At the r²SCAN shifted to the HSE06 gap with spin–orbit coupling level, Cs3Y2BiSe6 (space group C2/m, #12) shows a theoretical onset above band gap of 0.03 eV, an onset of direct absorption at 10 per μm of 2.74 eV, a direct absorption at 589 nm of 0.00 per μm and an efficiency of an ideal solar cell 0.5 μm thick by direct absorption of 8.7 %. At the DFT-r2SCAN level, Ti2WC3 (space group C2/m, #12) shows a reflectance (450 nm) of 39 %, a reflectance (550 nm) of 37 %, a reflectance (633 nm) of 38 % and a reflectance (650 nm) of 39 %. At the r²SCAN+rVV10 level, In10RhS10 (space group Pbam, #55) shows a states at the Fermi level of 0.040 per eV per atom. According to DFT-r2SCAN, ordered K1.5Na0.5PO3F (space group P-3m1, #164) has a field gradient Vzz (Na) of -0.47 ×10²¹ V/m², a field gradient's asymmetry (Na) of 0.00, a quadrupole coupling size (Na) of 1.17 MHz, a highest NQR line (Na) of 0.586 MHz, a field gradient Vzz (P) of 9.39 ×10²¹ V/m² and a field gradient's asymmetry (P) of 0.00. At the DFT-r2SCAN level, LiMnIO6 (space group P312) shows a magnetic moment of 0.00 μB/atom. According to DFT-r2SCAN, Sr4Cu3Ag (space group Pmm2, #25) has a unscreened plasma energy of free electrons of 4.15 eV, a least unscreened plasma energy over polarisations of 3.11 eV, a lowest plasmon of 5.24 eV, a plasmonic quality −ε1/ε2 at 633 nm of 0.82, a sunlight absorbed by an opaque piece of 37 % and a daylight through a 10 nm film of 45 %. According to DFT-r2SCAN, Cu5Au2Ge (space group I4/mmm, #139) has a mean Bader charge (Cu) of 0.17 e, a mean Bader charge (Au) of -0.39 e and a mean Bader charge (Ge) of -0.05 e. At the DFT-r2SCAN level, ordered Hf0.5Zr0.5AgGe2 (space group P4mm, #99) shows a states at the Fermi level per eV per atom of its element (Hf 5d) of 0.67, a states at the Fermi level per eV per atom of its element (Zr 4d) of 0.73, a states at the Fermi level per eV per atom of its element (Ag 4d) of 0.069, a states at the Fermi level per eV per atom of its element (Ge 4s) of 0.020 and a states at the Fermi level per eV per atom of its element (Ge 4p) of 0.27.